First-principles data

| crystal | symmetry | case | method | remark | result |
|---|---|---|---|---|---|
| amorphous In-Ga-Zn oxide (In:Ga:Zn = 10:1:1) | - | O atom (bonded to 4 In; 3.59 Å from the defect) at an O vacancy (charge +2; the missing O was bonded to 2 In and 1 Ga; nearest metals Ga at 1.3 Å, In at 2.4 Å, In at 2.5 Å, Zn at 2.9 Å and In at 3.3 Å) | r²SCAN | not checked against measurements; a learned potential made the glass; includes a lasting rearrangement of the glass; without the cell's charged background, about 0.2 eV higher per unit of positive charge; with the core hole its sign may differ | initial-state O 1s binding-energy shift (relative to its element's mean in the defect-free film) -0.10 eV; initial-state O 1s binding-energy shift (relative to the same atom without the defect) -0.44 eV |
| Ru_i in amorphous ZrSiO4 | - | q = +4, average of the lowest-energy sites of the cells | r²SCAN | this method missed its lab check; a learned potential made the glass | distance from Ru to its nearest atom 1.85 Å |
| NH2 adsorbed on bare diamond(100), with symmetric dimers (2×1) | - | coverage 0.99 per nm², intact | r²SCAN+rVV10 | - | shortest bond from adsorbate N to surface C 1.44 Å; largest change in N-H bond length on adsorption -0.012 Å |
| ScBr3 on Al/Sc-terminated Al3Sc(111) with 8.6 preadsorbed CH3 per nm² | - | cell cross-section 1.16 nm^2 | optB88-vdW//rev-vdW-DF2 | the same calculation in rev-vdW-DF2 missed its lab check on clean surfaces; the layer rearranges into a higher form than its reference, and a lower one may exist | adsorption energy (negative if bound) -1.79 eV |
| WC (tungsten carbide) | P-6m2 | freestanding (0001) thin film (t = 1.28 nm), 9-atomic-layer slab, W termination on both surfaces, ordered F overlayer adsorbed on the upper one at a coverage of 6.8 atoms/nm², 300 K, current ∥ [11-20] | PBEsol on rescaled r²SCAN geometries | not checked against measurements | ballistic conductance per width (Fermi level shifted by -0.2 eV) 6.08 G₀/nm; ballistic conductance per width (Fermi level shifted by -0.1 eV) 6.12 G₀/nm; ballistic conductance per width (Fermi level shifted by +0.1 eV) 6.39 G₀/nm; ballistic conductance per width (Fermi level shifted by +0.2 eV) 6.38 G₀/nm |
| NbP (niobium phosphide) | I41md | freestanding (112) thin film (t = 0.66 nm), non-symmetric slab, 6 layers of atoms, niobium-terminated upper face decorated with ordered nitrogen adatoms at an areal density of 3.4 nm⁻² | PBEsol on rescaled r²SCAN geometries | this method missed its lab check on elements' work functions | work function (mean of the top and bottom faces) 4.60 eV |
| amorphous In-Ga-Zn-O (In:Ga:Zn = 2:1:1) | - | In atom (bonded to 5 O; 3.97 Å from the defect) at an O vacancy holding one H (charge -1; as H on metal; the missing O was bonded to 1 In, 2 Ga and 1 Zn; nearest metals Ga at 1.6 Å, Ga at 1.6 Å, Zn at 2.1 Å, In at 2.1 Å and In at 3.7 Å) | r²SCAN | not checked against measurements; a learned potential made the glass; it may ionize in a larger cell; metals trap two of the electrons, and in HSE06 such forms are almost never as stable as charge +1; without the cell's charged background, about 0.2 eV higher per unit of positive charge; with the core hole its sign may differ | initial-state In 1s binding-energy shift (relative to its element's mean in the defect-free film) 0.17 eV; initial-state In 1s binding-energy shift (relative to the same atom without the defect) -0.06 eV |
| diffusion of the interstitial H along the coincidence interface of Al-terminated θ-CuAl2(001) with N-terminated WC-type TaN(0001) | - | lattices matched 3:15 by surface cells, in-plane rotation 15°, TaN lattice strained to fit by 0.1% and -3.7% | RPBE | the same calculation in r2SCAN missed its lab check; an idealized interface | segregation energy from the same defect in bulk CuAl2 (negative if bound) -0.44 eV |
| inward diffusion of B at the Si-terminated (10-11) facet of the hexagonal phase of MoSi2 | - | B areal density 1.4 nm⁻², from the energetically preferred site in the top 2.15 Å to that 2.15–4.3 Å below the surface | r²SCAN+rVV10 on rescaled rev-vdW-DF2 geometries | not checked against measurements; the saddle leads to a state with a displaced host atom; not the effective barrier, as the route passes a lower minimum that would trap the atom | energy of the saddle point relative to the starting site (without zero-point energy) 1.45 eV |
| Ir(acac)3 adsorbed on Ir(111) precovered with 3.1 C2H5 per nm² | - | 1.61 nm² cell, acac: acetylacetonate | r²SCAN+rVV10//rev-vdW-DF2 | the same calculation in rev-vdW-DF2 missed its lab check on clean surfaces | adsorption energy (negative if bound) -2.06 eV; change in adsorption energy from the clean surface (positive if weaker) 1.00 eV |
| Si2N2O (amorphous, surface groups per nm²: 1.7 NH2, 3.4 OH, 3.4 NH) | - | etch step (*O)SiF3 + HCl(g) → *OH + SiClF3(g) (HCl breaking the last Si-O back bond; once the site has reacted with 2 HF; the site also has a dative bond to *NH2), Si centre, initial d(Si–F) = 1.64, 1.64, 1.67 Å, d(Si–N) = 1.75 Å, d(Si–O) = 1.77 Å, breaking the bond initially 1.77 Å long, 1.18 nm² cell | transition-state theory on rev-vdW-DF2//r²SCAN+rVV10 | r2SCAN+rVV10 missed its lab check on barriers; a higher saddle may lie on the way; its edge-sharing tetrahedra may be unusually reactive; one patch of a glass that a learned potential made; one site of one small amorphous model; the reference surface relaxed to a lower form; the surface is metastable, as it has a lower form | log10 of the rate of crossing the barrier in s⁻¹ (from the gas at 1 Torr, per free site, 25 °C) -33.5; log10 of the rate of crossing the barrier in s⁻¹ (from the gas at 1 Torr, per free site, 250 °C) -18.2; log10 of the rate of crossing the barrier in s⁻¹ (from the gas at 1 Torr, per free site, 600 °C) -9.9 |
| bare bixbyite In2O3(111) | - | C atom (bonded to O and 2 C) of intact adsorbed acetylacetone (enol), coverage 0.56 per nm² | PBEsol ΔSCF on r²SCAN+rVV10 geometries | not checked against measurements; at best metastable, as a reacted form is lower | core-level C 1s binding-energy shift (relative to C bonded to O and 2 C in gaseous Hacac, 1.25, 1.43 and 1.50 Å from its heavy neighbours) -1.76 eV |
| monoclinic hafnia | P21/c | S-Ti pair (SO–TiHf), q = +4, 3-coordinate O site, point group C1 | PBEsol at r²SCAN's lattice | - | mean distance from S to 2 O neighbours (for the defect's S) 1.590 Å |
| orthorhombic Hf0.5Zr0.5O2(100) slab supported on non-crystalline SiO2 | - | added F atom (bonded to 1 Zr at 2.12 Å and 1 Hf at 2.12 Å with an angle of 122°; 0.4 Å into the orthorhombic Hf0.5Zr0.5O2 from the interface) at an O vacancy with added F (charge +1; 0.4 Å into the orthorhombic Hf0.5Zr0.5O2 from the interface) in a stack | HSE06 ΔSCF | atoms' shifts narrowly missed their lab check; one small model of the interface; the alloy is an ordered stand-in | core-level F 1s binding energy (from the valence band maximum of orthorhombic Hf0.5Zr0.5O2, calibrated to one measured line) 682.40 eV |
| amorphous phase of La2Si2O7 | - | one H2O molecule, at one cell's bottleneck, in a ring of 2 La, 3 Si and 5 O atoms, centred 1.29 Å from the nearest atom of the undisturbed glass, closest contact H to O 1.82 Å | rev-vdW-DF2 on r²SCAN+rVV10 geometries | not checked against measurements; a learned potential made the glass; bonds of the glass change; for the intact gas, which may also react with the glass; a lower path may be missing; counted from a lower form of the glass | barrier to diffusion (highest point of the easiest path through the glass, relative to the lowest site) 2.18 eV |
| reaction Ru(CH2CHCHCH2)(PhEt)* → Ru(CH2CHCHCH)(PhEt)* + H* on Ru(10-11) | - | PhEt: ethylbenzene | RPBE//rev-vdW-DF2 | - | energy of the transition state relative to the gas-phase reactant -1.57 eV |
| gaseous CuCp(OH2) | - | name: aqua(cyclopentadienyl)copper | G0W0@ωB97X-D3(BJ)//ωB97X-D3(BJ) | not checked against measurements | binding energy of occupied level 13 (counted from the highest, with levels of like energy grouped) 25.9 eV; binding energy of occupied level 14 (counted from the highest, with levels of like energy grouped) 34.3 eV |
| transfer of a (CH3)3CN ligand from adsorbed Mo((CH3)3CN)2(N(CH3)2)2 to the Mo(321) surface, giving Mo((CH3)3CN)(N(CH3)2)2* + (CH3)3CN*, with 7.8 H atoms per nm² already adsorbed | - | cell cross-section 1.67 nm^2 | harmonic transition-state theory on RPBE//rev-vdW-DF2 | may be too fast, as any rise to the separated fragments isn't counted | log10 of the reaction probability per collision from the gas (300 °C, if the layer doesn't block it) -12.4 |
| reaction SiH3CH3* → CH3* + SiH3* on Si-terminated CoSi2(111) precovered with 3.4 (EtCp) per nm² | - | cell cross-section 1.49 nm^2 | rev-vdW-DF2 | this method missed its lab check on clean surfaces' barriers; the layer has a lower arrangement that the search missed; only an estimate, as no saddle converged; the clean surface's cell may differ in width | energy of the transition state less that on the clean surface, both relative to the gas 1.51 eV |
| C_Te + V_Te (same atomic plane) in a free-standing 2H-MoTe2 ML | - | - | HSE06 | the defect holds the carrier little better than the perfect sheet does; such values missed their lab check | transition level above valence band (-1/-2) 1.63 eV; transition level below conduction band (-1/-2) -0.06 eV; transition level relative to the vacuum level (-1/-2) -3.58 eV |
| H-passivated Ge(100)-(2×1), one H per dimer atom, with 6.3 O per nm² adsorbed | - | reaction 1/2 O2(g) → O(surface), 1.28 nm^2 surface supercell | r²SCAN+rVV10 | this method missed its lab check on metals; a rebuilt layer, which a real surface needn't reach | mean reaction energy (from zero up to this coverage) -2.70 eV; mean reaction energy (from 3.1 per nm² up to this coverage) -2.74 eV |
| individual Pd atom on an uncovered AlN(10-10) substrate | - | - | rev-vdW-DF2 | the same calculation in r2SCAN+rVV10 missed its lab check on metal adatoms | adsorption energy from the free atom (negative if bound) -2.834 eV |
| HfZrO4 | Pc | La on Hf's site next to interstitial H, polar orthorhombic phase, Hf and Zr in alternate (001) planes, charge -1, spin 1/2, about C1 symmetry, nucleus: Zr with 7 O at 2.07 to 2.30 Å, with the most spin | PBEsol on HSE06 geometries | not checked against measurements; this charge is never the stable one | quadrupole coupling eQVzz/h of ⁹¹Zr 36.2 MHz |
| Li solute atom at the [001] symmetric tilt Σ5 (310) grain boundary in face-centred cubic Cu | - | one impurity atom per 0.81 nm² | r²SCAN | not checked against measurements | free-surface segregation energy from a substitutional site in bulk Cu (negative if bound) (solute at its most stable site on either fracture surface) -1.07 eV |
| a single In adatom on Si(111), with one Cl on each top Si atom | - | - | transition-state theory on PBEsol with r²SCAN+rVV10's prefactor | the same calculation in r2SCAN+rVV10 missed its lab check on barriers | rate per path of hopping in the easiest direction (25 °C) 7.2e+09 s⁻¹; rate per path of hopping in the easiest direction (100 °C) 2.1e+10 s⁻¹ |
| amorphous In-Ga oxide (In:Ga = 1:1) | - | O atom (bonded to 2 In and 2 Ga; to 1 In and 2 Ga without the defect; 3.56 Å from the defect) at an O vacancy holding one H (charge -1; as H on metal; the missing O was bonded to 3 In and 1 Ga; nearest metals Ga at 1.9 Å, In at 2.4 Å, In at 2.6 Å, In at 2.7 Å and In at 3.1 Å) | r²SCAN | such values missed their lab check; a learned potential made the glass; it may ionize in a larger cell; metals trap two of the electrons, and in HSE06 such forms are almost never as stable as charge +1; includes a lasting rearrangement of the glass | quadrupole coupling C_Q of ¹⁷O -3.88 MHz; field-gradient asymmetry η 0.49 |
| amorphous In-Zn mixed oxide with a molar In-to-Zn ratio of 1:5 | - | In atom (with a share of the trapped electrons; neighbours O at 2.11, 2.15 and 2.17 Å; nearest metal Zn at 2.52 Å; 1.65 Å from the defect) at an O vacancy with one H 3.5 Å away (charge -1; as H on metal; the missing O was bonded to 1 In and 3 Zn; the metals nearest to the vacant site are In at 1.6 Å, Zn at 1.9 Å, Zn at 2.6 Å, Zn at 2.6 Å and Zn at 3.0 Å) | LAK ΔSCF on r²SCAN geometries | not checked against measurements; a learned potential made the glass; metals trap two of the electrons, and in HSE06 such forms are almost never as stable as charge +1; includes a lasting rearrangement of the glass; without the cell's charged background, about 0.2 eV higher per unit of positive charge | core-level In 3d binding-energy shift (relative to its element's mean in the defect-free film) -0.32 eV |
| α-cristobalite SiO2(101) slab with 4.9 single Si–OH groups per square nanometer of surface | - | reaction O-Sc(C5H5)2* + H2O → O-Sc(C5H5)(OH)* + CpH (co-reactant's ligand exchange; following O-H* + ScCp3 → O-Sc(C5H5)2* + CpH; the grafted Sc is bonded to one O and one OH of the surface), slab area 1.63 nm² per cell | r²SCAN+rVV10 | this method missed its lab check on barriers; the path ends above the lowest product, and the step's own rise may be far lower | overall barrier (largest rise from any state to a later one, desorption included) 1.49 eV |
| rhombohedral LaAlO3 | R-3c | Ca on La's site next to N on O's site, in its lowest form at each charge | HSE06 | rough, as the host's stress is far from linear; depends on the cell's size; not checked against measurements | relaxation volume (charge +4, Fermi level at the valence band top) 13.3 Å³; relaxation volume (charge +4, Fermi level at the conduction band bottom) 7.5 Å³; slope of the formation energy with tensile biaxial strain in the (001) plane (charge +4, Fermi level at the valence band top) -169 meV/%; slope of the formation energy with tensile strain under uniaxial stress along [100] (charge +4, Fermi level at the valence band top, minimum over orientations) -167 meV/%; slope of the formation energy with tensile strain under uniaxial stress along [100] (charge +4, Fermi level at the valence band top, maximum over orientations) 149 meV/% |
| otherwise adsorbate-free GaAs(110) surface | - | reaction SH* → S* + H* (decomposition of an adsorbed fragment; the group's H moves to a surface As atom that is bonded to its site) at two bonded surface atoms (Ga-SH and As-H), periodic surface cell, 1.35 nm² | transition-state theory on ωB97M-V//r²SCAN+rVV10 | r2SCAN+rVV10 missed its lab check on barriers | log10 of the rate constant of crossing the barrier in s⁻¹ (400 °C) -3.9; log10 of the rate constant of crossing the barrier in s⁻¹ (550 °C) -0.9; log10 of the rate constant of crossing the barrier in s⁻¹ (700 °C) 1.2 |
| protonolysis reaction Mo(NH2)3Cl2(g) + NH3(g) → Mo(NH2)4Cl(g) + HCl(g) | - | - | collision-limit rate theory on r²SCAN-D4//ωB97X-D3(BJ) | the same calculation in ωB97M-V missed its lab check on rates; no saddle was found, and the real rate may be far lower; a second search found a slower path, over a saddle | log10 of an upper bound on the rate constant in cm³ molecule⁻¹ s⁻¹ (100 °C, high-pressure limit) -19.7; log10 of an upper bound on the rate constant in cm³ molecule⁻¹ s⁻¹ (200 °C, high-pressure limit) -17.3; log10 of an upper bound on the rate constant in cm³ molecule⁻¹ s⁻¹ (300 °C, high-pressure limit) -15.7; log10 of an upper bound on the rate constant in cm³ molecule⁻¹ s⁻¹ (400 °C, high-pressure limit) -14.5 |
| first transition state in the aqueous cleavage of the Si-Si bond of Si(OH)F-Si on an edge of a ten-atom cage cut from silicon and capped with H, as on a (100) face (a cluster model of silicon) by HF2⁻ with NH4⁺ | - | 3 further explicit waters, etchant at 1 mol/L, its parts already together, associative path; at this point: Si-F forms and 2 H transfers | B3LYP-D4/C-PCM | - | Si-Si distance (bond to the leaving group) 2.348 Å; magnitude of the imaginary frequency 122 cm-1; Si-F distance (forming bond) 2.352 Å; angle between the forming bond and the bond to the leaving group 82 degrees |